Computed values

Task: estimate the r²SCAN+rVV10 result for AsGa31Sb16Sn7TcTe8 in Cm, no. 8.
Answer: D_calc 5.52 g cm⁻³ and cohesive energy 3.16 eV per atom

Q: What does r2SCAN give for C8CsO2P4Se6Ta16 in P-6m2, no. 187?
A: The D_calc is 9.31 g cm⁻³, the cohesive energy is 7.08 eV per atom and the total DOS at the Fermi energy is 0.293 per eV per atom.

Task: estimate the r2SCAN result for the rubidium hafnium nitride RbHf4N5 in P6_3/mmc, no. 194.
Answer: D_calc 10.89 g cm⁻³, cohesive energy 6.69 eV per atom and total DOS at the Fermi energy 0.165 per eV per atom

Q: What does optB86b-vdW give for K2PdTl2 in Cmce?
A: The D_calc is 5.99 g cm⁻³, the energy above the lowest-energy combination of other phases is 44 meV atom⁻¹ and the total DOS at the Fermi energy is 0.40 per eV per atom.

Task: estimate the r²SCAN+rVV10 result for the barium lanthanum antimonide BaLaSb in P4/nmm, no. 129.
Answer: D_calc 5.75 g cm⁻³, cohesive energy 4.14 eV per atom and total DOS at the Fermi energy 0.667 per eV per atom

Q: What does r²SCAN+U give for the yttrium beryllium tungsten oxide Y11BeW12O48 in P1, no. 1?
A: The D_calc is 7.16 g cm⁻³ and the energy above the lowest-energy combination of other phases is 85 meV atom⁻¹.

Task: estimate the r2SCAN result for Ac2Al9 in I4/mmm.
Answer: D_calc 4.73 g cm⁻³, energy above the lowest-energy combination of other phases 19 meV atom⁻¹, cohesive energy 3.88 eV per atom and total DOS at the Fermi energy 0.41 per eV per atom

Task: estimate the r2SCAN result for Ta4SiC3 in P63/mmc.
Answer: D_calc 13.20 g cm⁻³, energy above the lowest-energy combination of other phases 50 meV atom⁻¹, cohesive energy 8.03 eV per atom and total DOS at the Fermi energy 0.44 per eV per atom

Task: estimate the r²SCAN+rVV10 result for the cesium aluminum antimonide Cs6AlSb3 in P2_1/m, no. 11.
Answer: D_calc 4.54 g cm⁻³, energy above the lowest-energy combination of other phases -51 meV atom⁻¹ and cohesive energy 2.32 eV per atom

Task: estimate the r2SCAN result for DyTaO4 in C2/c.
Answer: D_calc 9.22 g cm⁻³ and energy above the lowest-energy combination of other phases 5 meV atom⁻¹

Task: estimate the r²SCAN+rVV10 result for NaSbOF4 in C2/c.
Answer: D_calc 3.98 g cm⁻³, energy above the lowest-energy combination of other phases -2 meV atom⁻¹ and cohesive energy 4.04 eV per atom

Task: estimate the r²SCAN+rVV10 result for Nb2NiS4Se in Cmcm, no. 63.
Answer: D_calc 4.67 g cm⁻³, energy above the lowest-energy combination of other phases 65 meV atom⁻¹, cohesive energy 5.18 eV per atom and total DOS at the Fermi energy 0.21 per eV per atom

Q: What does r²SCAN+rVV10 give for Cd12Hg5S12Se6Sn in Cm, no. 8?
A: The D_calc is 5.82 g cm⁻³, the energy above the lowest-energy combination of other phases is 51 meV atom⁻¹ and the cohesive energy is 2.69 eV per atom.

Q: What does r2SCAN give for Gd17BiO27 in P3?
A: The D_calc is 7.93 g cm⁻³, the energy above the lowest-energy combination of other phases is 72 meV atom⁻¹ and the cohesive energy is 6.79 eV per atom.

Q: What does r2SCAN give for NO2SmZr in Pmn2_1, no. 31?
A: The D_calc is 7.08 g cm⁻³ and the energy above the lowest-energy combination of other phases is 31 meV atom⁻¹.

Task: estimate the r2SCAN result for Ge3PSi12Zr8 in Pmm2, no. 25.
Answer: D_calc 5.35 g cm⁻³, energy above the lowest-energy combination of other phases 55 meV atom⁻¹, cohesive energy 5.51 eV per atom and total DOS at the Fermi energy 0.34 per eV per atom

When SrBi2O4 (C2/m) is measured, the density is 7.392 g/cm³ (from XRD lattice parameters).
Q: What does r²SCAN+rVV10 give for the strontium bismuth oxide SrBi2O4 in I4/mmm, no. 139?
A: The D_calc is 7.76 g cm⁻³, the energy above the lowest-energy combination of other phases is 73 meV atom⁻¹ and the cohesive energy is 4.46 eV per atom.

Task: estimate the r2SCAN result for Cu15Sb4BTe20 in I-4.
Answer: D_calc 6.17 g cm⁻³, energy above the lowest-energy combination of other phases 52 meV atom⁻¹, cohesive energy 3.05 eV per atom and total DOS at the Fermi energy 0.45 per eV per atom

Q: What does r2SCAN give for Ag2GeRaSe4 in I-42m, no. 121?
A: The D_calc is 6.21 g cm⁻³, the energy above the lowest-energy combination of other phases is 7 meV atom⁻¹ and the cohesive energy is 3.47 eV per atom.

Q: What does r2SCAN give for the indium zirconium nitride In6Zr9N13 in P-3m1, no. 164?
A: The D_calc is 6.55 g cm⁻³, the cohesive energy is 5.85 eV per atom and the total DOS at the Fermi energy is 0.178 per eV per atom.

Task: estimate the PBEsol result for Ta3AlSi5 in C2.
Answer: D_calc 8.98 g cm⁻³, energy above the lowest-energy combination of other phases 8 meV atom⁻¹ and total DOS at the Fermi energy 0.20 per eV per atom

Task: estimate the r²SCAN+rVV10 result for GeSi4As in R-3m.
Answer: D_calc 3.49 g cm⁻³, energy above the lowest-energy combination of other phases 61 meV atom⁻¹, cohesive energy 4.38 eV per atom and total DOS at the Fermi energy 0.13 per eV per atom

Task: estimate the r2SCAN result for the potassium chromium sulfide KCr15S24 in P2, no. 3.
Answer: D_calc 3.21 g cm⁻³, cohesive energy 4.11 eV per atom and total DOS at the Fermi energy 0.312 per eV per atom

Task: estimate the r2SCAN result for CaF2LaO4Ta in P-1, no. 2.
Answer: D_calc 6.15 g cm⁻³, energy above the lowest-energy combination of other phases 36 meV atom⁻¹ and cohesive energy 6.74 eV per atom